Task: estimate the optB88-vdW result for vanadium at the Ti position (site 2 of 2) in monoclinic Ti3SnC in C2/m (substituted fraction x = 1/18) (remark: doubtful: it includes the strain energy of another functional's geometry).
Answer: substitution energy E_sub 0.76 eV

Task: estimate the DFT-LDA result for the neutral Se self-interstitial in trigonal Sn2Pt3S2Se8 in P3m1 (45-site supercell).
Answer: near-Fermi-level density of states (DOS, window half-width ≈ 0.4 eV) 0.194 states/eV per atom

Task: estimate the DFT-LDA result for trigonal Mg2Y3In in P-3m1.
Answer: near-Fermi-level density of states (DOS, window half-width ≈ 0.4 eV) 0.874 states/eV per atom

Task: estimate the rMS-RPBEl result for Ru substituting for Co in C15 NbCo2 in Fd-3m (1 in 16).
Answer: substitution energy E_sub 0.11 eV

Q: What does SG4 give for neutral Si on the Mg site (7-fold site) in trigonal Mg6La2Si3 in P31m (66-site supercell)?
A: The near-Fermi-level density of states (DOS, window half-width ≈ 0.4 eV) is 0.267 states/eV per atom.

Task: estimate the r2SCAN meta-GGA result for the (110) cubic YScInAl surface in F-43m (12.5-Å-thick slab).
Answer: near-Fermi-level density of states (DOS, window half-width ≈ 0.2 eV) 0.599 states/eV per atom

Task: estimate the HSE12+SOC result for orthorhombic La3Al3Si in Imm2.
Answer: near-Fermi-level density of states (DOS, window half-width ≈ 0.2 eV) 0.482 states/eV per atom

Q: What does HISS give for the (100) surface of Sc2NiIn2Sn4 in Cmmm (8.5 Å film)?
A: The near-Fermi-level density of states (DOS, window half-width ≈ 0.2 eV) is 0.482 states/eV per atom.

Q: What does AM05 give for CrB4 in Immm?
A: The near-Fermi-level density of states (DOS, window half-width ≈ 0.4 eV) is 0.128 states/eV per atom.

Q: What does HSE06 hybrid DFT give for Ag at the Ta position in tetragonal TaMoN in P4/nmm (substituted fraction x = 1/8)?
A: The near-Fermi-level density of states (DOS, window half-width ≈ 0.4 eV) is 0.223 states/eV per atom.

Q: What does r2SCAN meta-GGA give for the (100) layered perovskite Sr2RuO4 surface in I4/mmm (9.6-Å-thick slab)?
A: The near-Fermi-level density of states (DOS, window half-width ≈ 0.2 eV) is 0.637 states/eV per atom.

Task: estimate the DFT (PBEsol) result for Co at the Ru position (next to 4 Al and 4 Ti) in tetragonal Ti2Ru3IrAl2 in P4/mmm (substituted fraction x = 1/12).
Answer: substitution energy E_sub 0.31 eV

Task: estimate the HSE06 hybrid DFT result for the (11-20) trigonal WTiSi2C4 surface in P3m1 (4.7-Å-thick slab) (remark: doubtful: it includes the strain energy of another functional's geometry).
Answer: surface formation energy 2.24 J m⁻²

Q: What does DFT (PBEsol) give for the (110) surface of Hf2Pd3Ag in P4mm (7.3 Å film)?
A: The work function Φ is 4.35 eV.

Task: estimate the PBEsol+DMFT result for tetragonal MoCu in P4/mmm.
Answer: maximum PM-phase persistent d-shell moment 0.136 Bohr magnetons, largest instantaneous d-shell moment m_inst 1.761 Bohr magnetons and quasiparticle mass enhancement 1.103

Task: estimate the DFT (PBEsol) result for the (001) tetragonal FeAlGe surface in P4/nmm (21.9-Å-thick slab).
Answer: near-Fermi-level density of states (DOS, window half-width ≈ 0.2 eV) 0.627 states/eV per atom